First-principles data

Q: What does r2SCAN meta-GGA give for an O atom (bonded to 1 In and 2 Ga; 2.70 Å from the defect) at an O vacancy holding one H (charge -1; as H on metal; the missing O was bonded to 2 In and 1 Zn; nearest metals Ga at 1.1 Å, Zn at 1.8 Å, Zn at 2.0 Å, In at 3.3 Å and Zn at 3.4 Å) in amorphous multicomponent oxide with In, Ga and Zn cations in a mole ratio of 3:1:1 (remark: not checked against measurements; a learned potential made the glass; it may ionize in a larger cell; metals trap two of the electrons, and in HSE06 such forms are almost never as stable as charge +1; without the cell's charged background, about 0.2 eV higher per unit of positive charge; with the core hole its sign may differ)?
A: The initial-state O 1s binding-energy shift (relative to its element's mean in the defect-free film) is -0.10 eV and the initial-state O 1s binding-energy shift (relative to the same atom without the defect) is -0.62 eV.

Task: estimate the r2SCAN meta-GGA result for an O atom (bonded to 1 In and 3 Zn; 3.01 Å from the defect) at an O vacancy holding one H (charge +1; as H on metal; the missing O was bonded to 1 In and 3 Zn; nearest metals Zn at 1.7 Å, In at 2.1 Å, Zn at 2.2 Å, Zn at 2.5 Å and Zn at 3.1 Å) in amorphous indium-zinc oxide (1:3 In:Zn) (remark: not checked against measurements; a learned potential made the glass; without the cell's charged background, about 0.2 eV higher per unit of positive charge; with the core hole its sign may differ).
Answer: initial-state O 1s binding-energy shift (relative to its element's mean in the defect-free film) 0.73 eV and initial-state O 1s binding-energy shift (relative to the same atom without the defect) 0.32 eV

Task: estimate the r2SCAN meta-GGA result for an O atom (bonded to 1 In and 2 Ga; 3.82 Å from the defect) at an O vacancy holding two H (charge +2; as one H on metal and a hydroxyl; the missing O was bonded to 2 In and 1 Zn; nearest metals In at 2.1 Å, Zn at 2.1 Å, In at 2.2 Å, Ga at 2.9 Å and Zn at 3.4 Å) in amorphous InGaZnO4 (cooled at 3 K/ps) (remark: not checked against measurements; a learned potential made the glass; without the cell's charged background, about 0.2 eV higher per unit of positive charge; with the core hole its sign may differ).
Answer: initial-state O 1s binding-energy shift (relative to its element's mean in the defect-free film) 0.56 eV and initial-state O 1s binding-energy shift (relative to the same atom without the defect) 0.11 eV

Q: What does r2SCAN meta-GGA give for an O atom (bonded to 3 In; to 4 In without the defect; 2.19 Å from the defect) at an O vacancy (charge 0; the missing O was bonded to 3 In; nearest metals In at 1.3 Å, In at 1.9 Å, In at 2.5 Å, In at 3.6 Å and In at 3.6 Å) in amorphous In-Ga-Zn oxide (In:Ga:Zn = 10:1:1) (remark: not checked against measurements; a learned potential made the glass; includes a lasting rearrangement of the glass; with the core hole its sign may differ)?
A: The initial-state O 1s binding-energy shift (relative to its element's mean in the defect-free film) is -0.28 eV and the initial-state O 1s binding-energy shift (relative to the same atom without the defect) is 0.07 eV.

Q: What does r2SCAN meta-GGA give for an O atom (bonded to 4 In; 2.87 Å from the defect) at an O vacancy holding one H (charge +1; as H on metal; the missing O was bonded to 3 In; nearest metals In at 1.6 Å, In at 2.2 Å, In at 2.4 Å, In at 3.1 Å and In at 3.8 Å) in amorphous In2O3 (remark: not checked against measurements; a learned potential made the glass; includes a lasting rearrangement of the glass; without the cell's charged background, about 0.2 eV higher per unit of positive charge; with the core hole its sign may differ)?
A: The initial-state O 1s binding-energy shift (relative to its element's mean in the defect-free film) is 0.45 eV and the initial-state O 1s binding-energy shift (relative to the same atom without the defect) is -0.12 eV.

Task: estimate the r2SCAN meta-GGA result for an O atom (bonded to 3 In and 1 Zn; to 2 In and 1 Zn without the defect; 3.15 Å from the defect) at interstitial H (charge -1; as H on metal; nearest metals In at 1.7 Å, In at 2.1 Å, Zn at 2.5 Å, In at 3.2 Å and In at 3.4 Å) in amorphous In-Ga-Zn oxide (In:Ga:Zn = 2:1:1) (remark: not checked against measurements; a learned potential made the glass; usually not the lowest form at this charge; includes a lasting rearrangement of the glass; without the cell's charged background, about 0.2 eV higher per unit of positive charge; with the core hole its sign may differ).
Answer: initial-state O 1s binding-energy shift (relative to its element's mean in the defect-free film) -0.04 eV and initial-state O 1s binding-energy shift (relative to the same atom without the defect) 0.24 eV

Task: estimate the r2SCAN meta-GGA result for an O atom (bonded to 1 In and 2 Ga; 3.59 Å from the defect) at interstitial H (charge +1; as a hydroxyl; nearest metals Zn at 2.4 Å, Ga at 2.4 Å, In at 2.4 Å, Ga at 2.8 Å and In at 2.8 Å) in amorphous In-Ga-Zn oxide (In:Ga:Zn = 1:2:1) (remark: not checked against measurements; a learned potential made the glass; without the cell's charged background, about 0.2 eV higher per unit of positive charge; with the core hole its sign may differ).
Answer: initial-state O 1s binding-energy shift (relative to its element's mean in the defect-free film) 0.10 eV and initial-state O 1s binding-energy shift (relative to the same atom without the defect) 0.29 eV

Q: What does r2SCAN meta-GGA give for an O atom (bonded to 3 In; 3.22 Å from the defect) at an O vacancy (charge 0; the missing O was bonded to 1 In and 2 Ga; nearest metals Ga at 1.2 Å, In at 1.9 Å, Ga at 2.1 Å, Ga at 3.3 Å and Zn at 3.4 Å) in amorphous multicomponent oxide with In, Ga and Zn cations in a mole ratio of 2:1:2 (remark: not checked against measurements; a learned potential made the glass; it may ionize in a larger cell; with the core hole its sign may differ)?
A: The initial-state O 1s binding-energy shift (relative to its element's mean in the defect-free film) is -0.70 eV and the initial-state O 1s binding-energy shift (relative to the same atom without the defect) is -0.13 eV.

Task: estimate the r2SCAN meta-GGA result for an O atom (bonded to 1 In and 2 Ga; 2.45 Å from the defect) at an O vacancy holding two H (charge +2; as one H on metal and a hydroxyl; the missing O was bonded to 2 In and 1 Ga; nearest metals Ga at 1.9 Å, In at 2.1 Å, In at 2.2 Å, Ga at 3.2 Å and Ga at 3.2 Å) in amorphous multicomponent oxide with In, Ga and Zn cations in a mole ratio of 1:3:2 (remark: not checked against measurements; a learned potential made the glass; without the cell's charged background, about 0.2 eV higher per unit of positive charge; with the core hole its sign may differ).
Answer: initial-state O 1s binding-energy shift (relative to its element's mean in the defect-free film) 0.75 eV and initial-state O 1s binding-energy shift (relative to the same atom without the defect) 0.70 eV

Q: What does r2SCAN meta-GGA give for an O atom (bonded to 2 In, 1 Ga and 1 Zn; 2.99 Å from the defect) at an O vacancy (charge 0; the missing O was bonded to 1 In, 1 Ga and 2 Zn; nearest metals Zn at 1.8 Å, Ga at 2.1 Å, In at 2.5 Å, Zn at 2.6 Å and Zn at 2.9 Å) in amorphous multicomponent oxide with In, Ga and Zn cations in a mole ratio of 1:1:2 (remark: not checked against measurements; a learned potential made the glass; with the core hole its sign may differ)?
A: The initial-state O 1s binding-energy shift (relative to its element's mean in the defect-free film) is 0.12 eV and the initial-state O 1s binding-energy shift (relative to the same atom without the defect) is 0.06 eV.

Q: What does r2SCAN meta-GGA give for an O atom (neighbours Zn at 1.95 Å (which has 4 O), Zn at 1.96 Å (4 O), Zn at 2.06 Å (4 O), Zn at 2.10 Å (4 O)) in amorphous In-Zn oxide (In:Zn = 1:5) (defect-free, quenched sample 2) (remark: not checked against measurements; a learned potential made the glass)?
A: The initial-state O 1s binding-energy shift (relative to its element's mean in the defect-free film) is 0.38 eV.

Q: What does r2SCAN meta-GGA give for an O atom (bonded to 4 Ga; 3.43 Å from the defect) at an O vacancy holding one H (charge +1; as H on metal; the missing O was bonded to 3 Ga; nearest metals Ga at 1.8 Å, Ga at 2.0 Å, Ga at 2.3 Å, Zn at 3.2 Å and Ga at 3.3 Å) in amorphous Ga-Zn oxide (Ga:Zn = 2:1) (remark: not checked against measurements; a learned potential made the glass; without the cell's charged background, about 0.2 eV higher per unit of positive charge; with the core hole its sign may differ)?
A: The initial-state O 1s binding-energy shift (relative to its element's mean in the defect-free film) is 0.78 eV and the initial-state O 1s binding-energy shift (relative to the same atom without the defect) is 0.29 eV.

Task: estimate the r2SCAN meta-GGA result for an O atom (bonded to 3 In and 1 Ga; 3.03 Å from the defect) at interstitial H (charge -1; as a hydroxyl; nearest metals Ga at 2.4 Å, Ga at 2.4 Å, Ga at 2.6 Å, In at 2.9 Å and In at 3.1 Å) in amorphous In-Ga oxide (In:Ga = 1:1) (remark: not checked against measurements; a learned potential made the glass; it may ionize in a larger cell; metals trap two of the electrons, and in HSE06 such forms are almost never as stable as charge +1; includes a lasting rearrangement of the glass; without the cell's charged background, about 0.2 eV higher per unit of positive charge; with the core hole its sign may differ).
Answer: initial-state O 1s binding-energy shift (relative to its element's mean in the defect-free film) 0.20 eV and initial-state O 1s binding-energy shift (relative to the same atom without the defect) 0.04 eV

Task: estimate the r2SCAN meta-GGA result for an O atom (bonded to 2 In and 1 Ga; 3.88 Å from the defect) at an O vacancy holding one H (charge -1; as H on metal; the missing O was bonded to 1 In, 1 Ga and 1 Zn; nearest metals Ga at 1.4 Å, In at 1.8 Å, Zn at 2.2 Å, In at 3.2 Å and Zn at 3.3 Å) in amorphous multicomponent oxide with In, Ga and Zn cations in a mole ratio of 4:2:3 (remark: not checked against measurements; a learned potential made the glass; it may ionize in a larger cell; metals trap two of the electrons, and in HSE06 such forms are almost never as stable as charge +1; without the cell's charged background, about 0.2 eV higher per unit of positive charge; with the core hole its sign may differ).
Answer: initial-state O 1s binding-energy shift (relative to its element's mean in the defect-free film) -0.23 eV and initial-state O 1s binding-energy shift (relative to the same atom without the defect) -0.03 eV

Task: estimate the r2SCAN meta-GGA result for an O atom (neighbours Ga at 1.81 Å (which has 4 O), Ga at 1.85 Å (4 O), Ga at 1.97 Å (5 O)) in amorphous indium-gallium oxide (1:5 In:Ga) (defect-free, quenched sample 1) (remark: not checked against measurements; a learned potential made the glass).
Answer: initial-state O 1s binding-energy shift (relative to its element's mean in the defect-free film) 0.19 eV

Task: estimate the r2SCAN meta-GGA result for an O atom (bonded to 2 In, 1 Ga and 1 Zn; 3.22 Å from the defect) at interstitial H (charge -1; as H on metal; nearest metals In at 1.7 Å, In at 2.1 Å, In at 3.1 Å, Ga at 3.2 Å and Ga at 3.4 Å) in amorphous multicomponent oxide with In, Ga and Zn cations in a mole ratio of 4:1:1 (remark: not checked against measurements; a learned potential made the glass; usually not the lowest form at this charge; without the cell's charged background, about 0.2 eV higher per unit of positive charge; with the core hole its sign may differ).
Answer: initial-state O 1s binding-energy shift (relative to its element's mean in the defect-free film) -0.04 eV and initial-state O 1s binding-energy shift (relative to the same atom without the defect) -0.31 eV

Task: estimate the r2SCAN meta-GGA result for an O atom (neighbours In at 2.04 Å (which has 5 O), In at 2.07 Å (5 O), In at 2.08 Å (5 O)) in amorphous multicomponent oxide with In, Ga and Zn cations in a mole ratio of 3:1:2 (defect-free, quenched sample 3) (remark: not checked against measurements; a learned potential made the glass).
Answer: initial-state O 1s binding-energy shift (relative to its element's mean in the defect-free film) -0.43 eV

Q: What does r2SCAN meta-GGA give for an O atom (bonded to 1 In and 3 Zn; 2.84 Å from the defect) at an O vacancy (charge +2; the missing O was bonded to 1 In, 1 Ga and 2 Zn; nearest metals Zn at 1.8 Å, In at 2.1 Å, Zn at 2.5 Å, Ga at 2.7 Å and Zn at 3.1 Å) in amorphous multicomponent oxide with In, Ga and Zn cations in a mole ratio of 2:1:3 (remark: not checked against measurements; a learned potential made the glass; includes a lasting rearrangement of the glass; without the cell's charged background, about 0.2 eV higher per unit of positive charge; with the core hole its sign may differ)?
A: The initial-state O 1s binding-energy shift (relative to its element's mean in the defect-free film) is 0.72 eV and the initial-state O 1s binding-energy shift (relative to the same atom without the defect) is 0.43 eV.

Q: What does r2SCAN meta-GGA give for an O atom (neighbours Zn at 1.91 Å (which has 4 O), In at 2.06 Å (5 O), In at 2.20 Å (6 O), Zn at 2.26 Å (5 O)) in amorphous In-Ga-Zn oxide (In:Ga:Zn = 5:1:6) (defect-free, quenched sample 2) (remark: not checked against measurements; a learned potential made the glass)?
A: The initial-state O 1s binding-energy shift (relative to its element's mean in the defect-free film) is -0.26 eV.

Q: What does r2SCAN meta-GGA give for an O atom (bonded to 2 In and 2 Ga; 2.80 Å from the defect) at an O vacancy holding one H (charge +1; as H on metal; the missing O was bonded to 1 In and 2 Ga; nearest metals Ga at 2.1 Å, Ga at 2.5 Å, In at 3.1 Å, Ga at 3.2 Å and Ga at 3.6 Å) in amorphous indium-gallium oxide (2:1 In:Ga) (remark: not checked against measurements; a learned potential made the glass; without the cell's charged background, about 0.2 eV higher per unit of positive charge; with the core hole its sign may differ)?
A: The initial-state O 1s binding-energy shift (relative to its element's mean in the defect-free film) is 0.04 eV and the initial-state O 1s binding-energy shift (relative to the same atom without the defect) is 0.14 eV.

Q: What does r2SCAN meta-GGA give for an O atom (bonded to 1 In and 2 Ga; 3.87 Å from the defect) at an O vacancy holding one H (charge -1; as H on metal; the missing O was bonded to 3 In and 1 Ga; nearest metals Ga at 1.3 Å, In at 1.7 Å, In at 2.6 Å, In at 2.6 Å and In at 3.7 Å) in amorphous indium-gallium oxide (3:1 In:Ga) (remark: not checked against measurements; a learned potential made the glass; metals trap two of the electrons, and in HSE06 such forms are almost never as stable as charge +1; without the cell's charged background, about 0.2 eV higher per unit of positive charge; with the core hole its sign may differ)?
A: The initial-state O 1s binding-energy shift (relative to its element's mean in the defect-free film) is -0.18 eV and the initial-state O 1s binding-energy shift (relative to the same atom without the defect) is 0.02 eV.

Task: estimate the r2SCAN meta-GGA result for an O atom (bonded to 3 Ga; 2.26 Å from the defect) at an O vacancy holding two H (charge +2; as one H on metal and a hydroxyl; the missing O was bonded to 1 In and 2 Ga; nearest metals Ga at 2.0 Å, In at 2.0 Å, Ga at 2.5 Å, Zn at 3.5 Å and Ga at 3.5 Å) in amorphous multicomponent oxide with In, Ga and Zn cations in a mole ratio of 2:3:1 (remark: not checked against measurements; a learned potential made the glass; without the cell's charged background, about 0.2 eV higher per unit of positive charge; with the core hole its sign may differ).
Answer: initial-state O 1s binding-energy shift (relative to its element's mean in the defect-free film) -0.22 eV and initial-state O 1s binding-energy shift (relative to the same atom without the defect) 0.51 eV

Task: estimate the r2SCAN meta-GGA result for an O atom (bonded to 1 Ga and 3 Zn; 3.80 Å from the defect) at interstitial H (charge +1; as a hydroxyl; nearest metals Zn at 2.4 Å, Zn at 2.5 Å, Zn at 2.5 Å, Zn at 2.6 Å and Ga at 2.8 Å) in amorphous multicomponent oxide with In, Ga and Zn cations in a mole ratio of 1:3:6 (remark: not checked against measurements; a learned potential made the glass; without the cell's charged background, about 0.2 eV higher per unit of positive charge; with the core hole its sign may differ).
Answer: initial-state O 1s binding-energy shift (relative to its element's mean in the defect-free film) 0.19 eV and initial-state O 1s binding-energy shift (relative to the same atom without the defect) 0.11 eV

Q: What does r2SCAN meta-GGA give for an O atom (neighbours Ga at 1.82 Å (which has 4 O), Zn at 1.92 Å (4 O), Zn at 1.93 Å (4 O); 2.99 Å from the defect) at an O vacancy (charge 0; the missing O was bonded to 4 Zn; nearest metals Zn at 1.5 Å, Zn at 1.5 Å, Zn at 1.8 Å, Ga at 2.9 Å and Zn at 3.0 Å) in amorphous Ga-Zn oxide (Ga:Zn = 1:2) (remark: not checked against measurements; a learned potential made the glass; with the core hole its sign may differ)?
A: The initial-state O 1s binding-energy shift (relative to its element's mean in the defect-free film) is -0.78 eV and the initial-state O 1s binding-energy shift (relative to the same atom without the defect) is -0.68 eV.

Q: What does r2SCAN meta-GGA give for an O atom (bonded to 4 In; 3.19 Å from the defect) at an O vacancy (charge 0; the missing O was bonded to 3 In and 1 Zn; nearest metals In at 1.2 Å, Zn at 2.1 Å, In at 2.3 Å, In at 3.1 Å and In at 3.2 Å) in amorphous In-Zn oxide (In:Zn = 1:2) (remark: not checked against measurements; a learned potential made the glass; the structure isn't a minimum in HSE06; with the core hole its sign may differ)?
A: The initial-state O 1s binding-energy shift (relative to its element's mean in the defect-free film) is -0.32 eV and the initial-state O 1s binding-energy shift (relative to the same atom without the defect) is 0.13 eV.

Task: estimate the r2SCAN meta-GGA result for an O atom (bonded to 3 Ga; 2.85 Å from the defect) at interstitial H (charge +1; as a hydroxyl; nearest metals Ga at 2.4 Å, Ga at 2.5 Å, Ga at 3.0 Å, Ga at 3.3 Å and Ga at 3.4 Å) in amorphous Ga2O3 (remark: not checked against measurements; a learned potential made the glass; without the cell's charged background, about 0.2 eV higher per unit of positive charge; with the core hole its sign may differ).
Answer: initial-state O 1s binding-energy shift (relative to its element's mean in the defect-free film) 0.05 eV and initial-state O 1s binding-energy shift (relative to the same atom without the defect) 0.07 eV